Within MACE-MPA-0 (machine-learned potential), Hg4PdZr3 (#139) (remark: doubtful: the cell and its end members may not have kept one structure) is found to have an energy of mixing from ZrHg and PdHg in the P4/mmm structure of 33.28 meV/atom.
Within DFT-PBEsol, Hg2PdZr (#123) (remark: doubtful: two programs disagree under PBEsol) is found to have an energy of mixing from ZrHg and PdHg in the P4/mmm structure of 43.90 meV/atom.